DFT results

Ag2HgGeTe3S [Cm], (110) surface by r²SCAN+rVV10 → surface energy γ 0.37 J m-2
tetragonal tungsten bronze Ba₃Ta₅O₁₅(001) surface by DFT (r2SCAN) → surface energy γ 1.19 J m-2
Zr₃RhS(130) surface [Cmcm] by DFT (r2SCAN) → surface energy γ 1.38 J m-2
LaPtSi [P213], (210) surface by DFT (r2SCAN) → surface energy γ 1.29 J m-2
Ta₄CoBe(111) surface [I422], non-spin-polarized by DFT (r2SCAN) → surface energy γ 2.92 J m-2
Sr₁₆Rh₈Ta₇PO₄₈(100) surface [I4/m] by DFT (r2SCAN) (remark: may be polar) → surface energy γ 1.47 J m-2
scheelite-type DyNbO₄(101) surface by DFT (r2SCAN) → surface energy γ 1.26 J m-2
PtIn(110) surface [C2/m] by DFT (r2SCAN) → surface energy γ 1.14 J m-2
InZr3N2 [P63/mmc], (20-23) surface by DFT (PBEsol) → surface energy γ 1.79 J m-2
Al₂SiSe(110) surface [I4̄2d] by DFT (r2SCAN) → surface energy γ 0.78 J m-2
MgCu₅(210) surface [F4̄3m] by DFT (r2SCAN) → surface energy γ 1.51 J m-2
Ho₆Ni₂Ga(100) surface [Immm], non-spin-polarized by DFT (r2SCAN) → surface energy γ 1.21 J m-2
CaAu [Cmcm], (101) surface by DFT (r2SCAN) → surface energy γ 0.70 J m-2
LiAg₇Ga₈O₁₆(111) surface [P1] by DFT (r2SCAN) (remark: may be polar) → surface energy γ 0.98 J m-2
CrB-type HfAl(010) surface [Cmcm] by DFT (r2SCAN) → surface energy γ 1.88 J m-2
ScWN₃(010) surface [C2/c] by DFT (r2SCAN) → surface energy γ 1.37 J m-2
NiGeO₃(221̄) surface [C2/c] by r²SCAN+U+rVV10 → surface energy γ 1.29 J m-2
FeRh₅Al₄(110) surface [P4/mmm] by DFT (r2SCAN) → surface energy γ 2.07 J m-2
Fe₅AlSi₄(105) surface [P4/mmm], non-spin-polarized by DFT (r2SCAN) → surface energy γ 2.32 J m-2
Sr₃Cu₂Sc₂O₅S₂(103) surface [I4/mmm] by DFT (r2SCAN) → surface energy γ 0.91 J m-2
HoFe₄Al₈(111) surface [I4/mmm] by DFT (r2SCAN) → surface energy γ 1.81 J m-2
LuScRh₂(211) surface [Fm3̄m] by DFT (r2SCAN) → surface energy γ 1.84 J m-2
triclinic Ag₂Mo₂O₇(101) surface by DFT (r2SCAN) → surface energy γ 0.36 J m-2
Ni₂V₄O₉(101) surface [Cc] by DFT (r2SCAN) → surface energy γ 1.26 J m-2